- α-cristobalite SiO2(101) with 4.9 single silanols per nm², reaction O-Ta(NMe2)4* + NH2 → O-Ta(NMe2)3(NMeCH2)* + NH3 (hydrogen abstraction by a radical; following O-H* + Ta(NMe2)5 → O-Ta(NMe2)4* + HNMe2; the grafted Ta is bonded to one O of the surface), 1.63 nm² cell: r²SCAN+rVV10 (remark: not checked against measurements) ΔE from infinitely separated reactants to infinitely separated products -0.95 eV, relative energy of the adsorbed product state before desorption (separated reactants = 0) -1.10 eV, E_des of the gas-phase product 0.14 eV
- surface reaction W(C2H5)F_ads → WF_ads + C2H5_ads over W(110): rev-vdW-DF2 (remark: this method puts whole depositions too far uphill) reaction energy relative to isolated adsorbed species, without coadsorbate interactions -0.07 eV
- SiF2I2* → SiFI2* + F* on the Ni/Si-terminated NiSi(010) surface (lattice parameters b < a < c): r²SCAN+rVV10//rev-vdW-DF2 (remark: not checked against measurements) reaction energy relative to isolated adsorbed species, without coadsorbate interactions -1.39 eV
- CH3OH* → CH3* + OH* on PF3-precovered Mo(110) (3.6 PF3/nm²), 1.12 nm² of surface per periodic cell: rev-vdW-DF2 (remark: not checked against measurements) reaction energy relative to isolated adsorbed species, without coadsorbate interactions -1.85 eV